DFT results

At the r2SCAN level, monoclinic Ni$_2$Cu$_2$Ga [C2/m] shows a plasma frequency of 6.47 eV, an rms band velocity at the Fermi level of 5.90 ×10⁵ m/s, a ρ$_0$ × λ of 7.21 ×10⁻¹⁶ Ω m², a smallest intraband plasma frequency of 6.29 eV, a largest principal plasma frequency of 6.62 eV and a ρλ product along the best axis of 6.90 ×10⁻¹⁶ Ω m².

According to r2SCAN, orthorhombic LaIn$_2$S$_4$ [Cmcm] has a plasma frequency of 2.81 eV, an rms band velocity at the Fermi level of 5.40 ×10⁵ m/s, a ρ$_0$ × λ of 35.0 ×10⁻¹⁶ Ω m², a smallest intraband plasma frequency of 0.86 eV, a largest principal plasma frequency of 3.62 eV and a ρλ product along the best axis of 22.4 ×10⁻¹⁶ Ω m².

According to r2SCAN, trigonal Ba$_2$Ni$_4$InSn [P$\bar{3}$m1] has a plasma frequency of 3.84 eV, an rms band velocity at the Fermi level of 4.30 ×10⁵ m/s, a ρ$_0$ × λ of 15.9 ×10⁻¹⁶ Ω m², a smallest intraband plasma frequency of 0.97 eV, a largest principal plasma frequency of 4.65 eV and a ρλ product along the best axis of 11.0 ×10⁻¹⁶ Ω m².

According to r2SCAN, cubic Co$_7$Zn [Fm$\bar{3}$m] has a plasma frequency of 5.13 eV, an rms band velocity at the Fermi level of 3.44 ×10⁵ m/s, a ρ$_0$ × λ of 10.5 ×10⁻¹⁶ Ω m² and a transport spin polarization of 65 %.